{"compound": "Pd₃Nb₂Te₈", "space_group": "Pbam, #55", "method": "r²SCAN", "formation energy [eV per atom]": -0.5}
{"compound": "Si₂Sb₂O", "space_group": "I4/mmm, #139", "method": "MACE-MPA-0 (machine-learned potential)", "formation energy [eV per atom]": -0.4}
{"compound": "ZrTaSi", "space_group": "Ima2", "method": "r²SCAN", "formation energy [eV per atom]": -0.7}
{"compound": "TiSi₃O₈", "space_group": "C2/m, #12", "method": "r²SCAN", "remark": "doubtful: it includes the strain energy of another functional's geometry", "formation energy [eV per atom]": -3.0}
{"compound": "BiTaO₂Se₂", "space_group": "P3m1, #156", "method": "PBE+D3(BJ)", "formation energy [eV per atom]": -0.8}
{"compound": "TaMoS₂Se₂", "space_group": "P-6m2, #187", "method": "PBE", "remark": "doubtful: it includes the strain energy of another functional's geometry", "formation energy [eV per atom]": -0.9}
{"compound": "MgSn₃Zn₂O₆", "space_group": "Pm, #6", "method": "PBE+D3(BJ)", "formation energy [eV per atom]": -1.4}
{"compound": "RuIr", "space_group": "P-3m1", "method": "MACE-MPA-0 (machine-learned potential)", "formation energy [eV per atom]": 0.0}